Calculated properties

1. Ti2GeO6 [C2/c], substitutional Al impurity at the Ge site, 1 in 4: r2SCAN net spin moment of the cell 1 μB, largest spin moment on one atom 0.185 μB
2. SnGeSi2O8 [P-4], N substituting for O (next to 1 Si), 1 in 16: optB86b-vdW net spin moment of the cell 1 μB, largest spin moment on one atom 0.560 μB
3. BiGaO3 [P21/c], Mg substituting for Ga, 1 in 8: WC net spin moment of the cell 1 μB, largest spin moment on one atom 0.174 μB
4. AgAlSiO4 [I-4], substitutional Ga impurity at the Si site, 1 in 5: WC net spin moment of the cell 0.999 μB, largest spin moment on one atom 0.104 μB
5. strontium magnesium tin nitride SrMg3SnN4 [Cm], neutral Mg vacancy (site 3 of 3), 27-atom cell: PBEsol+D3(BJ) net spin moment of the cell 2 μB, largest spin moment on one atom 0.609 μB
6. francium sodium phosphide FrNa2P [Pmmn], substitutional C impurity at the P site, 1 in 8: HSE06 (remark: doubtful: the k-mesh, or the interpolation on it, may be too coarse) net spin moment of the cell 3 μB, largest spin moment on one atom 0.997 μB
7. Mg3Cd3SSe5 [Cm], Bi substituting for Mg (site 2 of 3), 1 in 9: MS2 net spin moment of the cell 1 μB, largest spin moment on one atom 0.451 μB
8. Al3B3P4As2 [P3m1], neutral B vacancy (next to 4 P), 48-atom cell: r2SCAN+D3(BJ) (remark: doubtful) net spin moment of the cell 0.997 μB
9. Mn2SCl2 [C2/m], neutral Cl on the S site, 30-atom cell: r2SCAN+rVV10 (remark: doubtful) net spin moment of the cell 0.000 μB, largest spin moment on one atom 4.425 μB
10. nickel metaborate [C2/c], substitutional Br impurity at the O site (site 1 of 2), 12.5% Br: PBEsol (remark: not the ground state) net spin moment of the cell 3 μB, largest spin moment on one atom 1.299 μB
11. Pt-Pd compound Pt2Pd [I4/mmm], substitutional Co impurity at the Pt site, 1 in 18: optB88-vdW (remark: doubtful) net spin moment of the cell 3.997 μB
12. chalcopyrite CuBS2, substitutional Ge impurity at the Cu site, 1 in 8: SOGGA11 (remark: doubtful) net spin moment of the cell 0.000 μB, largest spin moment on one atom 0.000 μB